PBEsol run on PbB2SnO6 (R-3) finished: static dielectric constant = 15
r2SCAN run on cubic Mg3Cu3As4 (P-43m) finished: lattice constant a = 5.821 Å, density = 4.741 g/cm³, mean distance to the nearest neighbour = 2.496 Å
HSE06 run on cubic TiRhCoCd (F-43m) (remark: doubtful: it includes the strain energy of another functional's geometry) finished: formation energy = -0.2 eV/atom
r2SCAN0 run on Ga4Al3N3As4 (Imm2) finished: calculated smallest direct gap = 1.590 eV
PBEsol run on monoclinic FeCo3Pd (P2_1/m) finished: formation energy = 0.0 eV/atom
rev-vdW-DF2 run on V2Nb2S5Se3 (Pm), spins alternating (001) planes finished: magnetic moment = 0.0 μB/atom
MS2 run on orthorhombic Sn4Ge3Si3 (Imm2) (remark: doubtful: the gap is so narrow that the bands may be crossed or inverted) finished: calculated smallest direct gap = 0.102 eV
PBEsol run on MoNiAg2Al6 (Amm2), -1% uniaxial strain along [100] finished: volume = 15 Å³/atom
SevenNet-l3i5 (machine-learned potential) run on tetragonal NbCo8 (I4/mmm) finished: elastic constant C44 = 116.5 GPa, Poisson's ratio (Hill average) = 0.329, longitudinal speed of sound in a polycrystal = 5.654 km/s, transverse speed of sound in a polycrystal = 2.853 km/s, elastic Debye temperature = 421.3 K
LDA run on trigonal PbMg2Se2Te (P3m1) finished: formation energy = -0.9 eV/atom
HSE06 run on ε-FeSi (P213), +1.5% uniaxial strain along [110] finished: volume = 11 Å³/atom
r2SCAN+D3(BJ) run on C2F6Se (P21/m) (remark: doubtful: two programs disagree under rev-vdW-DF2) finished: volume = 14 Å³/atom
LDA (VWN) run on cubic PtLi7 (Fm-3m), +3% biaxial strain in (001), no Poisson relaxation (remark: doubtful: the k-mesh, or the interpolation on it, may be too coarse) finished: density of states within about 0.2 eV of the Fermi level = 0.379 states/eV per atom
r2SCAN-L run on tetragonal Sc2GaAlN4 (I-4) finished: hole mass (harmonic mean over directions) = 2.785 m_e
HSE06 run on rhombohedral SbB4P5 (R3m) (remark: doubtful: it includes the strain energy of another functional's geometry) finished: formation energy = -0.2 eV/atom
HSE06+D3 run on C2H4S2 (Pna21), +2.25% shear strain between [010] and [100] finished: mean distance to the nearest neighbour = 1.274 Å, shortest distance from C to its first shell of neighbours = 1.088 Å, longest distance from C to its first shell of neighbours = 1.715 Å
MACE-MPA-0 (machine-learned potential) run on monoclinic Ti6C3S2 (C2/m), (100) in-plane biaxial strain of -1% finished: volume = 13 Å³/atom
PET-MAD-S 1.6+D3(BJ) (machine-learned potential) run on ZrSn2S4Se2 (C2/m), -1.5% biaxial strain in the (001) plane finished: energy relative to the unstrained cell = 4.857 meV/atom, mean in-plane stress, positive in tension = -2.180 GPa
OFR2 run on Mn4ZnGaN2 (P-6m2) finished: magnetic moment = 1.2 μB/atom
PBEsol run on tetragonal LaMnRuP2 (I-4m2) finished: volume = 16 Å³/atom
HSE06 run on monoclinic Au2In2S3Te (C2) finished: calculated smallest direct gap = 1.769 eV, hole mass (harmonic mean over directions) = 0.724 m_e
PBEsol run on Pd2NiSi4 (C2/m), +1.6% uniaxial strain along [100], other dimensions held (remark: doubtful: it relaxed to a cell whose proportions differ from the given one's by over 8%) finished: density of states within about 0.2 eV of the Fermi level = 0.338 states/eV per atom, energy relative to the unstrained cell = 2.286 meV/atom, uniaxial stress, positive in tension = 3.024 GPa
r2SCAN run on orthorhombic Hf3NbN4 (Pmmm) finished: volume = 11 Å³/atom
r2SCAN run on BeCdSiO4 (I-4) finished: electron effective mass = 0.43 m_e